HfSiO4 (I4_1/amd, #141), oxygen monovacancy (V(O)), net charge +2 e; DFT (r2SCAN); q_Bader(O) averaged over 2 atoms 2.8 Å from the defect center: -1.48 e; q_Bader(O) averaged over 2 atoms 3.0 Å from the defect center: -1.48 e; Bader effective charge of an individual Si atom at a distance of 3.3 Å from the defect center: 3.19 e; q_Bader(O) averaged over 2 atoms 3.4 Å from the defect center: -1.48 e; q_Bader(O) for one atom 4.2 Å from the defect center (lower of 2 distinct values at this distance): -1.61 e; O QTAIM charge (single atom, 4.2 Å from the defect centre, higher-valued of 2 site types there): -1.44 e
2H-MoSe2, lanthanum atom occupying a molybdenum lattice site (La(Mo)); DD-RSH-CAM (remark: the carriers may be the host's own; not converged with the cell's size; less sure for a partly filled d or f shell; this method missed its lab check); ε(0/1-) − Ev: 0.41 eV; Ec − ε(0/1-): 0.98 eV
amorphous InGaZnO4 (cooled at 270 K/ps), Zn atom (neighbours O at 1.79, 1.84 and 2.07 Å; nearest metal In at 2.94 Å; 2.11 Å from the defect) at an O vacancy (charge +2; the missing O was bonded to 1 In, 1 Ga and 1 Zn; nearest metals Zn at 2.1 Å, In at 2.5 Å, Ga at 3.0 Å, Ga at 3.1 Å and Ga at 3.5 Å); LAK on r2SCAN geometries (remark: such values missed their lab check; a learned potential made the glass; the sign means little, as η is near 1); zinc-67 quadrupolar coupling C_Q: -50.3 MHz; EFG tensor asymmetry: 0.97
gaseous trimethoxy(phenyl)silane (SiPh(OMe)3), O atom (bonded to C and Si; one of 3 alike), isolated, in vacuum; RPBE ΔSCF on r2SCAN+rVV10 geometries; O 1s binding energy (referenced to the vacuum level, calibrated to one measured line): 537.69 eV; O 1s binding energy shift relative to O bonded to 2 H in gas-phase H2O: -2.21 eV
Au/Au(2 ML)/Ru(0001) (single adatom, pseudomorphic film); transition-state theory on r2SCAN+rVV10 (remark: not checked against measurements; the adatom is metastable, as it's lower once it enters or rearranges the surface; the added element's arrangement is assumed; the prefactor is assumed, and may be tenfold off; only a scale, as the barrier is under 3 kT); hop frequency per pathway in the easiest direction at 100 °C: 5.4e+11 s⁻¹; hop frequency per pathway in the easiest direction at 250 °C: 1.6e+12 s⁻¹; hop frequency per pathway in the easiest direction at 400 °C: 3.2e+12 s⁻¹
surface reaction NH_ad → H_ad + N_ad on Ir(111) in the presence of 7.8 coadsorbed NH per nm², 1.03 nm² of surface per periodic cell; optB88-vdW//rev-vdW-DF2 (remark: the same calculation in rev-vdW-DF2 missed its lab check on clean surfaces' barriers); Ea from the adsorbed reactant: 1.01 eV; reverse barrier referenced to the products adsorbed separately: 1.15 eV; change in transition-state energy from the clean surface, with both energies relative to the gas: 1.09 eV
fourth transition state in the aqueous cleavage of the Si-O bond of Si(OH)F2-OSiH3 (a cluster model of SiO2) by H2F3⁻, 3 further explicit waters, etchant at 1 mol/L, associative path; at this point: H transfer; B3LYP-D4/C-PCM; Si(central)–O(leaving) bond length: 1.838 Å; imaginary frequency (absolute value): 76 1/cm
gas-phase reaction Ti(OMe)4(py) → Ti(OMe)4 + pyridine, py: pyridine; r2SCAN-D4//PBE0-D3(BJ) (remark: not checked against measurements); bond dissociation enthalpy at 298 K: 52.2 kJ mol⁻¹
RhSi grain boundary (MnP structure type, asymmetric, 61°, planes (-7 -1 2)/(-5 3 2)); r2SCAN + Landauer transport (remark: this method missed its lab check on pure metals' clean boundaries; a lower structure may exist; sensitive to the cell, as the crystal has few channels); areal resistance: 10.0 fΩ m²; mean electron reflection probability for incidence from the (-7 -1 2) grain: 61.0 %; mean electron reflection probability for incidence from the (-5 3 2) grain: 75.1 %; area-normalized Landauer conductance: 0.06777 ×10¹⁵ S/m²
SiF4 adsorbed on the NiSi (010) facet terminated by nickel and silicon (b axis shortest, c axis longest); rev-vdW-DF2 (remark: this method missed its lab check on binding energies); harmonic Gibbs free energy of adsorption at 10 Pa and 200 °C: 0.88 eV; harmonic Gibbs free energy of adsorption at 10 Pa and 300 °C: 1.08 eV; harmonic Gibbs free energy of adsorption at 10 Pa and 400 °C: 1.29 eV
clean TiN(100), surface N atom (bonded to 5 Ti, and to Hf of the adsorbate; 0.2 Å above the adsorbate-free surface's top heavy atom) beside intact adsorbed HfBr4, θ = 0.86 nm⁻²; r2SCAN+rVV10; smallest bond length d(N–Ti): 2.12 Å; d_max(N–Ti): 2.23 Å; nitrogen–hafnium bond distance to the adsorbate: 2.03 Å
the gas-phase reaction InBr3(thf) → InBr3 + THF, thf: tetrahydrofuran; CCSD(T)//PBE0-D3(BJ); bond dissociation enthalpy at 298 K: 108.5 kJ mol⁻¹
oxygen vacancy (V_O) in the vicinity of the SiO2/Si(110) interface, 5.5 Å from interface 2 in a-SiO2, coordinated by 2 Si; TASK (remark: one site in one model; one charge is only metastable; not converged with the cell's size; the same calculation in HSE06 missed its lab check); +2/+1 trap level above the silicon valence band edge: -0.70 eV; +2/0 trap level above the silicon valence band edge: -1.32 eV
rutile TiO2 with 2 Sc_Ti and 1 V_O per 8-f.u. cell, (101) film strained to lattice-match RuO2, minimum-energy configuration among those sampled, P1 space group; DD-PBE0 on r2SCAN+rVV10 geometries (remark: not checked against measurements); theoretical VBM–CBM gap: 3.88 eV
a-Ta2O5 with 4.7 surface OH sites per nm², band of the O-H stretch of hydrogen-bonded OH bonded to Ta (one mode per cell), cell covering 1.3 square nanometres; DFT (PBEsol) (remark: such values missed their lab check in r2SCAN+rVV10; one small patch, and a learned potential made the glass); vibrational frequency in the harmonic approximation: 3010 1/cm
adsorbed Pd cluster of size n = 5 on Cu(111), most stable cluster geometry obtained, surface reaction not included; r2SCAN+rVV10 (remark: this method missed its lab check; this method wrongly makes the bulk metal magnetic); energy per metal atom referenced to the bulk phase of the metal: 0.45 eV
monoclinic ZrO2 (P21/c), Ba on Zr's site, with the pure elements as reservoirs; rev-vdW-DF2 with HSE06 band edges (remark: not converged with the cell's size; not checked against measurements); defect formation energy at mid-gap: 5.93 eV; favored charge state for the Fermi level at the gap center: -2 e
an isolated pair of neutral K and Ca atoms, lowest electronic state found, relative to the separate atoms; scalar-relativistic r2SCAN (remark: not checked against measurements); V(r = 3 Å): 0.492 eV; V(r = 3.25 Å): 0.198 eV; V(r = 3.5 Å): -0.065 eV; V(r = 3.75 Å): -0.209 eV
CuS2 (Pnnm), averaged over orientations, single crystal with fully diffuse surfaces; RPBE + a Boltzmann size-effect model (remark: not checked against measurements; its bulk resistivity comes from a calculation that missed its lab check); resistivity of a 5 nm wide square wire at 295 K: 56.4 μΩ·cm; resistivity of a 10 nm wide square wire at 295 K: 42.6 μΩ·cm; resistivity of a 20 nm wide square wire at 295 K: 36.0 μΩ·cm; resistivity of a 50 nm wide square wire at 295 K: 32.4 μΩ·cm
Mg + O2CH dissociation channel of the isolated Mg(O2CH) molecule; PBE0-D3(BJ)//ωB97X-D3(BJ) (remark: not checked against measurements); bond dissociation energy D_0: 3.63 eV
otherwise H-covered Si(110), reaction SiH2I2(g) → SiH2I* + I* (dissociative adsorption) at two bonded surface atoms (bare Si and bare Si), 1.25 nm² cell; r2SCAN+rVV10 (remark: not checked against measurements); ΔE_ads before reaction (negative if bound): -0.67 eV; energy of the product relative to the separated reactants: -2.70 eV
wurtzite Al0.67Sc0.33N alloyed with Ca and Si at 8.33% and 8.33% of the cation sites, respectively, zero stress, one Al24Sc16Si4Ca4N48 special quasirandom structure (SQS); DFT (r2SCAN); open-circuit LA velocity along c, vL^D: 8.50 km s⁻¹
oxidation of the Si–Sn bond in the SiGeSn cluster model SiF3-SnH3 by HO2⁻ in water, multistep oxidation in 1 M etchant with 3 extra explicit solvent waters; PBE0-D3(BJ)/SMD//B3LYP-D4 (remark: this method missed its lab check; B3LYP-D4 and ωB97M-V disagree, so the saddle may be misplaced); Gibbs energy of activation at 25 °C taken as the largest increase from the reactants or any preceding minimum on or off the reaction path: 43.4 kJ mol⁻¹; log10 of the Eyring rate constant per bond (s⁻¹) at 25 °C and 1 M etchant: 5.2
α-cristobalite SiO2(101) with 4.9 single silanols per nm², F atom (bonded to Ge) of intact adsorbed GeF4, coverage 0.61 per nm²; r2SCAN ΔSCF on r2SCAN+rVV10 geometries (remark: not checked against measurements; at best metastable, as a reacted form is lower); F 1s binding energy minus that of F bonded to Ge in gaseous GeF4: -2.26 eV; F 1s initial-state shift vs. Ge-bound F in GeF4(g): -1.62 eV; final-state contribution to the F 1s core-level shift relative to F bonded to Ge in gas-phase GeF4: -0.64 eV